First-principles data

DFT-r2SCAN gives La-doped polar orthorhombic ZrO₂ (Pca2₁) with La on 6.25% of cation sites and charge-compensating vacancies on 1.56% of O sites (on a (001) polar-phase template at +2% epitaxial strain, in its own energetically favored orientation, one Zr₃₀La₂O₆₃ quasirandom configuration) (remark: not checked against measurements) a smallest pseudocubic lattice constant of 5.047 angstrom, a median of the three pseudocubic lattice parameters of 5.201 angstrom and a longest pseudocubic axis of 5.423 angstrom.
RPBE predicts that N₂H₄ on clean Pd(111) (non-dissociative adsorption, θ = 0.95 nm⁻²) has a shortest bond from adsorbate N to surface Pd of 2.17 angstrom.
PBEsol ΔSCF on r2SCAN+rVV10 geometries gives a surface Hf atom (bonded to 4 O and 2 F, and to F of the adsorbate; 1.0 Å below the adsorbate-free surface's top heavy atom) beside reacted ClF3 (split into ClF2 (on O) and F (on Hf)) on fluorine-terminated m-HfO₂(001) with a bridging F density of 7.6 nm⁻² (adsorbate coverage of 0.95 per nm²) (remark: its lab check passed, but had no case like this; one of several forms of this termination; the surface is metastable, as it has a lower form; its calibration, in a metal, may not carry over; other products may be lower; less sure for a transition metal in a compound) a Hf 4f7/2 BE (vs. E_vac of the adsorbate-free surface, one-point calibration to experiment) of 22.51 eV.
LAK on r2SCAN geometries gives amorphous In2O3 (defect-free) (remark: such values missed their lab check, which had only other elements; a learned potential made the glass) an ensemble average of the mean ¹¹⁵In C_Q magnitude over 7 quenched structures of 195 MHz, a site-averaged absolute QCC (C_Q) of In-115, minimum among 7 quenched structures of 189 MHz, a mean absolute C_Q(¹¹⁵In), max. of 7 quenched samples of 201 MHz and a 1σ scatter of the mean absolute C_Q = e²qQ/h of ¹¹⁵In over 7 quenched samples of 4 MHz.
DD-PBE0 on HSE06 geometries gives substitutional Rh on the Si site in 3C-SiC (3C polytype, charge state -1, S = 1, approximately Cs symmetry) (remark: the ground state is unsure) a total spin population on the C atoms of 0.76 electrons, a total spin population on the Rh atoms of 0.52 electrons and a total spin population on the Si atoms of 0.72 electrons.
HSE06 ΔSCF on r2SCAN geometries gives an O atom (of a hydroxyl; neighbours Ga at 1.95 Å (which has 4 O), Zn at 2.05 Å (4 O), Zn at 2.11 Å (4 O); H at 1.021 Å; 1.02 Å from the defect) at an O vacancy holding two H (charge +2; as one H on metal and a hydroxyl; the missing O was bonded to 2 In and 2 Zn; nearest metals In at 2.1 Å, In at 2.1 Å, Zn at 2.2 Å, Zn at 2.5 Å and Ga at 3.4 Å) in amorphous phase of InGaZnO₄ (3 K/ps quench) (remark: a learned potential made the glass; without the cell's charged background, about 0.2 eV higher per unit of positive charge) a XPS chemical shift ΔEb of the O 1s level relative to its mean in the defect-free film of 1.43 eV.
r2SCAN-D4/SMD//B3LYP-D4 gives Si nitride Si-N scission by HF (SiF₃-NHSi(NH₂)₃ cluster, aqueous phase) (3 additional explicit water molecules, 1 M etchant, associative mechanism) (remark: this method missed its lab check) a G(reactant complex) − G(separated reactants) at 25 °C of -2.4 kJ/mol, a Gibbs free energy of the first transition state (Si-F bond formation) relative to the separated reactants at 25 °C of 6.0 kJ/mol, a Gibbs energy change from the separated reactants to the first intermediate (adduct) at 25 °C of -54.2 kJ/mol, a Gibbs free energy of TS2 (Si–O bond formation) relative to the separated reactants at 25 °C of -23.1 kJ/mol, a ΔG of the second intermediate vs. separated reactants (adduct, 25 °C) of -32.2 kJ/mol and a TS3 Gibbs energy vs. free reactants (2 H transfers, 25 °C) of -19.4 kJ/mol.
r2SCAN+rVV10 predicts that the etch step (*Ge)(*GeH)2Ge• + C2F6(g) → (*Ge)(*GeH)2GeF + CF3(CF2)(g) (the dangling bond taking F from C2F6) on H/Ge(110) at a coverage of one H on every top-layer Ge atom (1.36 nm² supercell) (remark: its k-points omit Γ, so the gap may be too wide) has a vacuum-aligned HOMO level of the starting slab of -4.87 eV, a pre-reaction lowest unoccupied energy level of the slab with respect to vacuum of -4.05 eV and a vacuum-aligned highest occupied level of the product slab, free of gaseous products of -5.18 eV.
r2SCAN+rVV10 predicts that WCl₅ on clean Al(111) (non-dissociative adsorption, θ = 0.91 nm⁻²) has a surface distortion energy of 0.60 eV, a deformation energy of the adsorbate of 3.33 eV, a ΔE_int of the deformed adsorbate and slab of -6.83 eV, a dispersion component of the adsorption energy from the nonlocal correlation functional of -0.55 eV, a change in vibrational zero-point energy (ZPE) due to adsorption of 0.01 eV and a highest harmonic vibrational frequency of the adsorbate of 350 1/cm.
r2SCAN + one-dimensional multiphonon theory with HSE06 coupling gives substitutional Sb on the Ga site in GaAs (total magnetization (μB): 0 for q = +2, 1 for q = +1) (remark: from an extrapolated curve; other routes probably dominate; such values missed their lab check badly, and real capture can be far faster) a direct multiphonon-emission cross section for conduction-band electron capture at 300 K, q = +2 of 3.7e-15 cm².
RPBE//rev-vdW-DF2 predicts that SiCl₂F₂ adsorbed on the (010) surface of NiSi with mixed Ni/Si termination (lattice parameters b < a < c) (remark: the same calculation in rev-vdW-DF2 missed its lab check) has an energy of adsorption (negative = exothermic) of 0.22 eV and a formation energy w.r.t. HF(g) + SiH₄(g) + HCl(g) + H₂(g) of -3.47 eV.
RPBE on rescaled r2SCAN geometries gives a free-standing (110) slab, 1.14 nm thick, of WSi₂ (space group No. 139) (5-atomic-layer slab, ordered F adsorption on the top side at a coverage of 5.6 × 10¹⁴ atoms/cm²) (remark: not checked against measurements) an energy of adsorption per fluorine atom from 1/2 F₂, negative when bound, neglecting zero-point vibrations of -3.46 eV.
optB86b-vdW on r2SCAN geometries predicts that Os on Sc's site in ScAl (space group Pm-3m) (rich limits set by the pure elements or spontaneous vacancies, ignoring other compounds) (remark: not checked against measurements) has a heat of solution of bulk osmium at the Sc-rich limit of 1.17 eV and a heat of solution of bulk osmium at the Al-rich limit of 0.22 eV.
HSE06 ΔSCF on r2SCAN+rVV10 geometries predicts that an O atom (bonded to C and Ga; accepting 2 H bonds from O) of intact adsorbed GaMe2(OiPr) on α-cristobalite SiO2(101) with 4.9 single silanols per nm² (coverage 0.61 per nm²) (remark: not checked against measurements) has a core-level O 1s binding-energy shift (relative to O bonded to C and Ga in gaseous GaMe2(OiPr)) of 0.39 eV.
HSE06//r2SCAN+rVV10 predicts that the removal of one surface atom as YBr3(g) on initially clean bixbyite Y₂O₃(111) after adsorption of 9.3 HBr/nm² (surface unit cell of 1.94 nm²) (remark: not checked against measurements; a rebuilt layer, which a real surface needn't reach; an upper bound) has an energy required for removal at the least strongly held site found, any ligands being taken from the surface of 1.78 eV.
DFT-HSE06 predicts that a near-interface V_Si for SiO₂ on polar-face 4H-SiC (model 4) (1.3 Å from the SiO₂/4H-SiC(000-1) interface (C face, interface 2), on the SiC side, site bonded to 4 C) (remark: one site in one model; this method missed its lab check) has a C-13 Fermi contact hyperfine constant A_iso of the most spin-polarized atom, charge state -3 of 165.5 MHz.
DFT-r2SCAN gives Cl on O's site next to Mg on Zr's site in monoclinic ZrO2 (space group P21/c) (charge -1, on the O site with 3 Zr at 2.05 to 2.16 Å, atom: Zr with 6 O at 2.05 to 2.26 Å and 1 Cl at 2.54 Å, 2.5 Å from the defect) a QTAIM atomic charge of Zr in the ground state of 2.62 e and a shift in the QTAIM atomic charge of Zr from its value in the defect-free crystal of -0.04 e.
ωB97M-V/SMD//B3LYP-D4 predicts that the aqueous cleavage of the Si-N bond of SiF3-NHSi(NH2)3 (a cluster model of silicon nitride) by water (helped by H3PO4) (3 further explicit waters, etchant at 1 mol/L, associative path) (remark: this method missed its lab check) has an electronic energy of the reactant complex relative to the isolated reactants of -79.0 kJ/mol, an electronic energy of TS1 (Si–O bond formation) relative to the isolated reactants of -56.7 kJ/mol, an electronic energy change from the separated reactants to the first intermediate (adduct) of -77.7 kJ/mol, an electronic energy of the hydrogen-transfer transition state (TS2) referenced to the infinitely separated reactants of -66.2 kJ/mol, an electronic energy of the adduct intermediate IM2 with respect to the separated reactants of -120.1 kJ/mol and an electronic energy of TS3 (H transfer) relative to the separated reactants of -92.8 kJ/mol.
DFT-PBEsol predicts that a lone N ad-atom on Nb(100) (remark: the same calculation in r2SCAN+rVV10 missed its lab check on barriers) has a lowest hopping diffusion barrier of 1.794 eV.
DFT-HSE06 predicts that a complex of substitutional C on the B site and a vacancy on the B sublattice in BN (space group No. 216) (charge +1, spin 3/2, about Cs symmetry, nucleus: B with 4 N at 1.53 to 1.58 Å, 1.53 Å from the atom with the most spin) (remark: in a test radical the isotropic part was over 25% off the all-electron value) has a boron-11 hyperfine tensor eigenvalue closest to zero of -4.48 MHz, a ¹¹B principal hyperfine component A2 (intermediate in magnitude) of -7.37 MHz, a ¹¹B hyperfine tensor eigenvalue of largest magnitude of -8.12 MHz and a core spin-polarisation contribution to the ¹¹B Fermi contact term of 0.57 MHz.
optB88-vdW//rev-vdW-DF2 gives the reaction Ru(hfac)2(CO)2* + O* → Ru(hfac)(CO)2* + CF3C(O)2CHC(CF3)O* on Ru(0001) precovered with 5.0 O per nm² (1.59 nm² cell, hfac: hexafluoroacetylacetonate) (remark: the same calculation in rev-vdW-DF2 missed its lab check on clean surfaces' barriers; only an estimate, as no saddle converged) an Ea relative to separately adsorbed reactants of 2.30 eV.
r2SCAN+rVV10 predicts that tetragonal (P42/nmc) ZrO2 with Sr on 3.12% of the cation sites, compensating vacancies on 1.56% of the O sites and uncompensated vacancies on 3.12% of the O sites (stress-free, one quasi-random Zr31SrO61 cell) (remark: this method missed its lab check) has a relative energy with respect to the ferroelectric Pca2_1 phase of 10.7 meV per formula unit.
ωB97M-V//ωB97X-D3(BJ) predicts that gaseous Te(OH)(OtBu) (name: (tert-butoxo)(hydroxo)tellurium) has a weight of Te-centered 5p orbitals in the vertical-ionization hole orbital of 86 %, a weight of O-centered 2p orbitals in the vertical-ionization hole orbital of 9 % and an rms radius of the orbital vacated by ionization without geometry relaxation of 1.7 angstrom.
r2SCAN-D4//ωB97X-D3(BJ) gives the gas-phase dissociative ionization e⁻ + Hf(CF3)(NMe2)3 → Hf(NMe2)3⁺ + CF3 + 2 e⁻ (remark: not checked against measurements) a thermodynamic energy threshold E_thr at 0 K of 8.78 eV.
DFT-r2SCAN predicts that an O atom (bonded to 4 In; 3.05 Å from the defect) at interstitial H (charge +1; as a hydroxyl; nearest metals In at 2.7 Å, Zn at 2.7 Å, In at 2.8 Å, In at 2.9 Å and In at 3.2 Å) in amorphous In-Zn oxide (In:Zn = 5:1) (remark: such values missed their lab check; a learned potential made the glass; includes a lasting rearrangement of the glass) has a ¹⁷O QCC (C_Q) of 2.99 MHz and a quadrupolar asymmetry parameter ηQ of 0.26.
PBEsol on HSE06 geometries predicts that a Ni interstitial defect in corundum (Al₂O₃) (charge +3, spin 1/2, about Ci symmetry, nucleus: O with 1 Ni at 1.85 Å and 4 Al at 1.91 to 2.17 Å, 1.85 Å from the atom with the most spin, mean of 2 alike) has a ¹⁷O hyperfine coupling (Axx + Ayy + Azz)/3 of -10.3 MHz, an anisotropic part b of the ¹⁷O hyperfine interaction (A∥ = a_iso + 2b) of -3.33 MHz, a ¹⁷O CQ of -4.73 MHz and a ∫(ρ↑ − ρ↓) dV over the atom's Voronoi cell of 0.011 electrons.
PBE0-D3(BJ)/SMD//B3LYP-D4 gives the aqueous cleavage of the Sn-O bond of Sn(OH)3-OGa(OH)2(H2O) (a cluster model of an oxide of In, Ga, Zn or Sn, such as IGZO or ITO) by HF with H3O⁺ (extra explicit H2O: 3, etchant: 1 mol/L, preassociated, pathway: metal binds incoming ligand first) (remark: this method missed its lab check; includes the metal's uptake of water; the metal may hold too few waters; forms with a further bridge, which can be much lower, were left out) a G(reactant complex) − G(separated reactants) at 25 °C of -85.5 kJ/mol, a Gibbs free energy of the first transition state (Sn-F bond formation) relative to the separated reactants at 25 °C of -60.8 kJ/mol, a free energy of intermediate 2, with the bond unbroken and a new non-aqua ligand on the metal centre, relative to the isolated reactants at 25 °C of -69.2 kJ/mol and a ΔG(TS3, Sn–O cleavage) vs. separated reactants at 25 °C of -51.1 kJ/mol.
RPBE on rescaled rev-vdW-DF2 geometries gives an interstitial Cl atom beneath the Mo(111) surface (Cl areal density 1.9 nm⁻², energetically preferred site between 2.15 and 4.3 Å deep) (remark: the same calculation in rev-vdW-DF2 missed its lab check on pure metals) an energy change on inserting one Cl atom into the solid from gaseous HCl with evolution of ½ H₂ gas (negative if energy is released) of 6.53 eV and a ΔE relative to on-surface Cl of 8.21 eV.
DFT-PBEsol gives Mn diffusion along the Σ9 (111)/(-1-15)[1-10] asymmetric tilt grain boundary in fcc Cu (remark: the same calculation in r2SCAN missed its lab check) an energy of substitutional Mn relative to the lowest-energy Mn configuration there of 0.00 eV.
dielectric-dependent range-separated hybrid r2SCAN gives Cr-for-W substitution in a suspended 2H Janus WSSe monolayer (remark: a charge is only barely stable; such values missed their lab check) a (1+/0) donor level above the valence band of 0.12 eV, a (1+/0) donor level below the conduction band of 2.64 eV and a (+1/0) charge transition level relative to the vacuum level of -5.99 eV.
HSE06 on r2SCAN geometries gives orthorhombic Pmc2₁ MgZnO₂ with Ga at 1.3×10²¹ cm⁻³ on 6.25% of Mg sites (chemically ordered alloy, periodic neutral impurities, r2SCAN lattice of the undoped host, spin-orbit coupling neglected) (remark: not checked against measurements) a shift of the valence band maximum on doping, referenced to the host atomic cores of -0.047 eV, a spectral weight retained by the valence band edge of 97 %, a Ga contribution to the valence band maximum of 0.2 %, an EC(doped) − EC(undoped) with the host cores aligned of -0.305 eV, an unfolded weight at the conduction band edge Ec of 97 % and a Ga share of the CB edge of 3.7 %.
DFT-PBEsol gives interstitial Al (Alᵢ) diffusion in C-type Sc₂O₃ (path: the lowest for long-range travel, charge +3) (remark: a rival form or path lies close; not checked against measurements) a lowest principal value of the migration dipole tensor, P_saddle − ⟨P_ground⟩ with the ground state averaged over its orientations (positive when it dilates the lattice) of -10.4 eV, an intermediate principal value of the saddle-point elastic dipole tensor relative to the orientation-averaged ground state (positive = expansive) of 0.2 eV and a ΔP_max, largest principal elastic dipole of the transition state after subtracting the orientation-averaged ground-state dipole (positive for dilatation of the crystal) of 3.2 eV.